Simulation summary

## CuGa3As2Se2 in P-4m2
r2SCAN shifted to the HSE06 gap results
calculated onset above band gap: 0.04 eV
onset of direct absorption at 10 per μm: 2.08 eV
direct absorption at 589 nm: 10 per μm
efficiency of an ideal solar cell 0.5 μm thick by direct absorption: 29.2 %

## MgCuSn2As4 in I-4
r2SCAN+rVV10 results
absorption of a small sphere in water (400 to 700 nm): 11 μm²/μm³
absorption of a small sphere in water (700 to 1350 nm): 8.5 μm²/μm³

## LaYCu2O2S2 in P4mm
r2SCAN + spin-orbit coupling results
valence spin splitting: 0.00 meV
conduction spin splitting: 0.00 meV

## PuCoBC in P4/nmm
r2SCAN results
quadrupole coupling size (B): 0.850 MHz
highest NQR line (B): 0.425 MHz
field gradient Vzz (C): -0.62 ×10²¹ V/m²
field gradient's asymmetry (C): 0.52

## ScTi2TaC4 in I4/mmm
r2SCAN results
unscreened plasma energy of free electrons: 3.59 eV
lowest plasmon: 16.28 eV
sunlight absorbed by an opaque piece: 50 %
daylight through a 10 nm film: 28 %
width of hyperbolic range: 0.00 eV
mean interband ε2 from 800 to 2500 nm: 26

## C11H7N in P21
r2SCAN+rVV10 shifted to the HSE06 gap results
refractive index at long wavelengths: 1.93
electronic permittivity: 3.72
refractive index at 589 nm: 2.03
birefringence at long wavelengths: 0.387
birefringence at 589 nm: 0.441
Abbe number: 11

## CeGaO3 (cerium gallate) in Pnma
r2SCAN+U results
field gradient Vzz (Ga): -0.37 ×10²¹ V/m²
field gradient's asymmetry (Ga): 0.57
quadrupole coupling size (Ga): 1.51 MHz
highest NQR line (Ga): 0.797 MHz

## PbFe2PaO8 in I-4m2
HSE06 results
sizes of the largest moments within atomic spheres (Fe): 3.60 μB